Computed values

Zn-decorated Σ13(431)/[-111] STGB in bcc-Mo, 0.99 solute atoms per nm²; RPBE (remark: the same calculation in r2SCAN missed its lab check); segregation energy at the most stable site, relative to the most stable site in bulk Mo (negative = bound): -0.33 eV